First-principles data

GdNdLi2F8 (#82) | r²SCAN shifted to the HSE06 gap (remark: 4f levels left out) | direct absorption edge (α = 1 μm⁻¹) 9.97 eV | computed energy difference ΔE (absorption onset minus band gap) 0.01 eV | direct absorption edge (α = 10 μm⁻¹) 11.50 eV | linear absorption coefficient (direct transitions, 589 nm) 0.00 per μm | ideal solar cell efficiency η (thickness L = 0.5 μm, direct absorption) 0.0 %
Fe2O7C2 (#15) | r²SCAN+U+rVV10 shifted to the HSE06 gap | direct absorption edge (α = 1 μm⁻¹) 4.12 eV | computed energy difference ΔE (absorption onset minus band gap) 0.09 eV | direct absorption edge (α = 10 μm⁻¹) 4.32 eV | linear absorption coefficient (direct transitions, 589 nm) 0.00 per μm | ideal solar cell efficiency η (thickness L = 0.5 μm, direct absorption) 0.0 %